First-principles data

When the reaction NiCp(NO)* → Ni(NO)* + (Cp)* on Ni-terminated δ-Ni2Si(100) (axes b < a < c) precovered with 3.8 Cl per nm² (1.05 nm² surface supercell) is calculated with r2SCAN+rVV10//rev-vdW-DF2 (remark: the same calculation in rev-vdW-DF2 missed its lab check on clean surfaces' barriers; the barrier may be too high, as the path starts above the reactants' lowest state; the layer rearranges into a higher form than its reference, and a lower one may exist), the energy of the transition state relative to the gas-phase reactant is -1.63 eV and the energy of the transition state less that on the clean surface, both relative to the gas is 0.45 eV.

When the loss of one H atom from adsorbed CH₃CH₂OH to the Ru(0001) surface, leaving CH₃CH₂O* and H*, at a CO precoverage of 9.8 per nm² (1.02 nm² surface supercell) is calculated with rev-vdW-DF2 (remark: this method missed its lab check on clean surfaces' barriers; the barrier may be too high, as the path starts above the reactants' lowest state; any barrier to entering the layer is left out), the energy of the transition state relative to the gas-phase reactant is -0.02 eV.

When W(CH₃)₆* → W(CH₂)(CH₃)₅* + H* on Si-terminated tetragonal WSi₂(112) with 14.5 preadsorbed Si atoms/nm² (1.24 nm² surface supercell) is calculated with rev-vdW-DF2 (remark: this method missed its lab check on clean surfaces' barriers; the search may have missed a lower arrangement of the layer; a lower path, on which other bonds change too, may exist; the barrier may be too low, as DFT didn't follow the whole path), the energy of the transition state relative to the gas-phase reactant is 1.31 eV.

When CH₃OH* → CH₂OH* + H* on Ir(111) already carrying 9.7 × 10¹⁴ O adatoms/cm² (1.03 nm² surface supercell) is calculated with optB88-vdW//rev-vdW-DF2 (remark: the same calculation in rev-vdW-DF2 missed its lab check on clean surfaces' barriers; the barrier may be too high, as the path starts above the reactants' lowest state; the layer rearranges into a higher form than its reference, and a lower one may exist; the search may have missed a lower arrangement of the layer), the energy of the transition state relative to the gas-phase reactant is 0.73 eV and the energy of the transition state less that on the clean surface, both relative to the gas is 0.65 eV.

We ran r2SCAN+rVV10//rev-vdW-DF2 on the reaction HCOOH* → HCO* + OH* on Mo(110) precovered with 6.2 O per nm² (1.12 nm² cell) (remark: the same calculation in rev-vdW-DF2 missed its lab check on clean surfaces' barriers; the layer rearranges into a higher form than its reference, and a lower one may exist; any barrier to entering the layer is left out) and found that its energy of the transition state relative to the gas-phase reactant is -1.16 eV.

We ran rev-vdW-DF2 on the reaction NiCp(NO)* → Ni(cyclo[CCHCHCHCH])(NO)* + H* on Si-terminated NiSi2(111) precovered with 7.8 Cl per nm² (1.15 nm² surface supercell) (remark: this method missed its lab check on clean surfaces' barriers; the surface itself rearranges; the layer rearranges into a higher form than its reference, and a lower one may exist; any barrier to entering the layer is left out) and found that its energy of the transition state relative to the gas-phase reactant is 1.96 eV.

We ran rev-vdW-DF2 on AlCl₃* → AlCl₂* + Cl* on Al/Ni-terminated NiAl(110) with 3.0 EtCp/nm² preadsorbed (1.64 nm² surface supercell) (remark: this method missed its lab check on clean surfaces' barriers; any barrier to entering the layer is left out) and found that its energy of the transition state relative to the gas-phase reactant is -0.90 eV.

When the reaction SiH3N(CH3)2* → N(CH3)2* + SiH3* on Si-terminated CoSi2(111) precovered with 2.7 Me-amd per nm² (1.49 nm² cell, Me-amd: N,N'-dimethylacetamidinate) is calculated with RPBE//rev-vdW-DF2 (remark: the layer has a lower arrangement that the search missed; the layer rearranges into a higher form than its reference, and a lower one may exist; only an estimate, as no saddle converged), the energy of the transition state relative to the gas-phase reactant is 2.81 eV.

When the reaction Rh(EtCp)(cod)* → Rh(cyclo[CH2CH2CHCHCH2CHCHCH])(EtCp)* + H* on Rh(111) precovered with 1.3 (EtCp) per nm² (1.57 nm² cell, cod: 1,5-cyclooctadiene) is calculated with optB88-vdW//rev-vdW-DF2 (remark: the same calculation in rev-vdW-DF2 missed its lab check on clean surfaces' barriers; any barrier to entering the layer is left out), the energy of the transition state relative to the gas-phase reactant is -0.92 eV.

When the decomposition of SiH₂Cl₂* to SiH₂Cl* + Cl* over silicon-terminated TaSi₂(101̄2) with preadsorbed bromine (7.9 atoms/nm²) (1.53 nm² surface supercell) is calculated with rev-vdW-DF2 (remark: this method missed its lab check on clean surfaces' barriers; the layer has a lower arrangement that the search missed; the surface itself rearranges; the layer rearranges into a higher form than its reference, and a lower one may exist; may include a further rebuilding of the surface; only an estimate, as no saddle converged), the energy of the transition state relative to the gas-phase reactant is 1.98 eV.

We ran optB88-vdW//rev-vdW-DF2 on the reaction Al(CH3CH(CH2)CH3)2(EtCp)* → Al(CH3CH(CH2)CH3)2* + (EtCp)* on Al/Ru-terminated RuAl(110) (remark: the same calculation in rev-vdW-DF2 missed its lab check) and found that its energy of the transition state relative to the gas-phase reactant is -3.16 eV.

We ran r2SCAN+rVV10//rev-vdW-DF2 on the reaction Ti(N(CH3)2)3(Cp)* → Ti(N(CH3)2)2(Cp)* + N(CH3)2* on Si/Ti-terminated C54-TiSi2(131) (axes a < b < c) (remark: the same calculation in rev-vdW-DF2 missed its lab check) and found that its energy of the transition state relative to the gas-phase reactant is -1.07 eV.